First-principles data

- low-cristobalite SiO$_{2}$(101) with 4.9 single silanol groups per square nanometre, reaction O-AlMe2* + H2O → O-AlMe(OH)* + CH4 (co-reactant's ligand exchange; following O-H* + AlMe3 → O-AlMe2* + CH4; the grafted Al is bonded to one O and one OH of the surface), 1.63 nm² slab cell: ωB97M-V//r²SCAN+rVV10 with a CCSD(T) cluster correction (remark: r2SCAN+rVV10 missed its lab check on barriers) activation barrier (from the adsorbed state) 1.02 eV, transition-state energy (relative to the separated reactants) 0.13 eV, reverse barrier (from the adsorbed products) 1.25 eV
- Si(110) surface with each topmost Si atom capped by one hydrogen atom, reaction Si-H* + SiMe3(NMe2) → Si-SiMe3* + HNMe2 (SiMe3(NMe2) = (dimethylamino)trimethylsilane), lateral cell area: 1.25 nm²: ωB97M-V//r²SCAN+rVV10 (remark: r2SCAN+rVV10 missed its lab check on barriers; a higher saddle may lie on the way; the saddle covers only part of the step) activation barrier (from the adsorbed state) 1.76 eV, transition-state energy (relative to the separated reactants) 1.24 eV